Computed values

Compound & Space group & Theory & Remark & Result \\
\hline
Sn6As2Te3Se & C2/m & r2SCAN+rVV10 & - & C11 110 GPa; C12 23.7 GPa; C13 27.5 GPa; C22 91.0 GPa; C23 59.8 GPa; C33 83.2 GPa \\
Ca5Si2N6 & C2/m & r²SCAN & - & C44 48.9 GPa; C55 70.1 GPa; C66 35.5 GPa; C15 -2.4 GPa; C25 -24.6 GPa; C35 11.5 GPa \\
Zr6PtBi2 & P-62m & r²SCAN & - & C11 194 GPa; C12 87.4 GPa; C13 81.8 GPa; C33 164 GPa; C44 72.2 GPa \\
Ni2AuIn2 & P4/mbm & r²SCAN & - & C11 174 GPa; C12 119 GPa; C13 117 GPa; C33 116 GPa; C44 60.3 GPa; C66 41.3 GPa \\
V4Si4O13 & P-1 & r2SCAN+U & - & C45 1.5 GPa; C46 6.2 GPa; C56 -3.0 GPa \\
MgGaAlTe4 & I-4 & r2SCAN+rVV10 & - & C16 0.9 GPa \\
Ba2Pd5Au5 & Pmmm & r²SCAN & - & C11 218 GPa; C12 78.6 GPa; C13 73.8 GPa; C22 146 GPa; C23 70.1 GPa; C33 152 GPa \\
InSbSe & Cm & r2SCAN+rVV10 & - & C11 68.1 GPa; C12 21.3 GPa; C13 19.5 GPa; C22 88.0 GPa; C23 25.1 GPa; C33 36.5 GPa \\
Y6PdBi2 & P-62m & r2SCAN+rVV10 & - & C11 109 GPa; C12 41.1 GPa; C13 43.5 GPa; C33 94.8 GPa; C44 44.0 GPa \\
Pd3Au2Al2 & C2/m & r²SCAN & - & C11 173 GPa; C12 139 GPa; C13 108 GPa; C22 200 GPa; C23 128 GPa; C33 199 GPa \\
Pd2Au3In3 & P-62m & r²SCAN & - & C11 185 GPa; C12 112 GPa; C13 96.6 GPa; C33 124 GPa; C44 41.9 GPa \\
ordered Mg1.5Zn1.5As2 & Cm & r²SCAN & - & C44 34.3 GPa; C55 31.8 GPa; C66 23.3 GPa; C15 2.5 GPa; C25 5.2 GPa; C35 -11.6 GPa \\
SrHfPt2 & P4/mmm & r²SCAN & - & C11 163 GPa; C12 83.2 GPa; C13 62.7 GPa; C33 167 GPa; C44 32.6 GPa; C66 48.7 GPa \\
Ni3Mn3S8 & R-3m & r²SCAN & - & C11 126 GPa; C12 43.4 GPa; C13 44.3 GPa; C33 150 GPa; C44 36.2 GPa; C14 7.0 GPa \\
half-Heusler ZrPtSn & - & r²SCAN & - & C11 228 GPa; C12 105 GPa; C44 77.4 GPa \\
Ti4CN3 & P2/c & r²SCAN & - & C11 555 GPa; C12 146 GPa; C13 150 GPa; C22 562 GPa; C23 158 GPa; C33 549 GPa \\
ordered Cs0.4Li0.6I & C2/m & r2SCAN+rVV10 & - & C46 0.3 GPa \\
CuAu8 & I4/mmm & r²SCAN & - & C11 188 GPa; C12 130 GPa; C13 147 GPa; C33 170 GPa; C44 28.7 GPa; C66 13.0 GPa \\
KCr5Te8 & C2/m & r2SCAN+rVV10 & - & C11 59.5 GPa; C12 22.8 GPa; C13 28.3 GPa; C22 83.0 GPa; C23 27.6 GPa; C33 58.4 GPa \\
ScGa & Cmcm & r²SCAN & - & C44 52.6 GPa; C55 86.9 GPa; C66 45.5 GPa \\
La2AlP3 & C2/c & r²SCAN & - & C44 48.5 GPa; C55 38.4 GPa; C66 26.1 GPa; C15 -5.1 GPa; C25 -1.8 GPa; C35 -1.6 GPa \\
SnIrSe & P21/c & r²SCAN & - & C44 74.6 GPa; C55 70.0 GPa; C66 94.9 GPa; C15 20.9 GPa; C25 -17.9 GPa; C35 -5.0 GPa \\
Sc2Pd9Ag & P4/mmm & r²SCAN & - & C11 192 GPa; C12 142 GPa; C13 138 GPa; C33 199 GPa; C44 76.7 GPa; C66 83.1 GPa \\
BaSrPdSi3 & Fmmm & r²SCAN & - & C11 146 GPa; C12 32.4 GPa; C13 46.4 GPa; C22 101 GPa; C23 29.6 GPa; C33 140 GPa \\
ZnSnF6 & R-3 & r²SCAN & - & C15 -1.5 GPa \\
MnHfSe3 & Ama2 & r2SCAN+rVV10 & elastically unstable & C44 -5.7 GPa; C55 26.6 GPa; C66 13.5 GPa \\
BaHfGeO5 & C2/c & r²SCAN & elastically unstable & C11 180 GPa; C12 63.1 GPa; C13 65.5 GPa; C22 257 GPa; C23 83.2 GPa; C33 199 GPa \\
Ca2AlSn2 & C2/m & r²SCAN & - & C11 63.2 GPa; C12 37.6 GPa; C13 20.7 GPa; C22 69.8 GPa; C23 32.6 GPa; C33 87.6 GPa \\
Cu2ZnSiS4 & Pc & r²SCAN & - & C11 176 GPa; C12 51.0 GPa; C13 48.9 GPa; C22 139 GPa; C23 64.4 GPa; C33 133 GPa \\
FeIr2 & C2/m & r²SCAN & - & C46 9.1 GPa \\
TiAuB & Cmcm & r²SCAN & - & C11 283 GPa; C12 162 GPa; C13 141 GPa; C22 263 GPa; C23 143 GPa; C33 362 GPa \\
La2Cu4AgGe3 & P-4m2 & r²SCAN & - & C11 167 GPa; C12 46.9 GPa; C13 82.1 GPa; C33 140 GPa; C44 47.5 GPa; C66 36.2 GPa \\